Calculated properties

Calculations on NiSi₂ growth on the Si-terminated (111) surface of NiSi₂ by thermal ALD (Ni(C5H5)2 first, SiH₂I₂ second) (doses: 10 Pa for 2 s then 100 Pa for 10 s, with 5 s purges) with a mean-field microkinetic model on optB88-vdW//rev-vdW-DF2 (worse than guessing on published processes) (remark: this model missed its lab check; growth from the precursor alone may be false; the model has no sink for the precursor's carbon, so any that stays limits growth; some by-products' volatility is assumed; self-limited growth, with solid SiC favoured; not yet steady) yield a net Ni GPC at 400 °C of 2.6 atoms/nm² and a net Si GPC at 400 °C of 5.1 atoms/nm². With a mean-field microkinetic model on optB88-vdW//rev-vdW-DF2 (worse than guessing on published processes), we obtain for thermal ALD of NiSi on Ni/Si-terminated NiSi(010) (axes b < a < c) from NiCp2, then SiH4 (doses: 10 Pa for 2 s then 100 Pa for 10 s, with 5 s purges) (remark: this model missed its lab check; growth from the precursor alone may be false; the model has no sink for the precursor's carbon, so any that stays limits growth; no growth of NiSi; that may be false, as this functional puts deposition too far uphill) a net Ni GPC at 100 °C of 0.054 atoms/nm² and a net Si GPC at 100 °C of 0.11 atoms/nm². With a mean-field microkinetic model on optB88-vdW//rev-vdW-DF2 (worse than guessing on published processes), we obtain for thermal ALD of nickel on Ni(111) from Ni(1-dimethylamino-2-propoxide)2 with Si₂H₆ as co-reactant (doses: 10 Pa for 2 s then 100 Pa for 10 s, with 5 s purges, dmap: 1-dimethylamino-2-propoxide) (remark: this model missed its lab check; the model has no sink for the precursor's carbon, so any that stays limits growth; no growth of Ni, with solid SiO2 favoured; that may be false, as this functional puts deposition too far uphill; not yet steady) a net Ni GPC at 100 °C of 0.00 atoms/nm².